When $\mathrm{Va_{Cd}}$ in orthorhombic ordered Cd$_{0.5}$Zn$_{0.5}$S (Pna2$_1$) is calculated with r2SCAN with HSE06 band edges (remark: further charges may be stable), the ZPL of the conduction-band-to-defect transition (initial charge state -1) is 1.49 eV, the relaxation energy E$_{rel}$ (electron capture, initial charge -1) is 0.33 eV, the mean phonon energy ħω for electron capture at q = -1 is 24 meV, the HR factor S, lower limit (e⁻ capture, charge state -1) is 14.0, the classical activation energy for non-radiative electron capture by a centre of charge -1 is 0.99 eV and the emission peak energy for radiative electron capture in charge state -1 is 1.15 eV.

We ran r2SCAN with HSE06 band edges on $\mathrm{Ge_{Hf}}$ in monoclinic Ge2 Hf1 O6 (C2/c) and found that its no-phonon line energy for hole trapping by the defect in charge state -2 is 4.80 eV, its relaxation energy for hole capture in charge state -2 is 1.29 eV, its mean phonon energy ħω for hole capture at q = -2 is 59 meV, its lower bound on the Huang–Rhys factor S for hole capture in charge state -2 is 22.0, its classical barrier ΔE$_b$ for non-radiative hole capture in the -2 charge state is 2.38 eV and its PL band maximum ħω_max for radiative capture of a VBM hole in charge state -2 is 3.51 eV.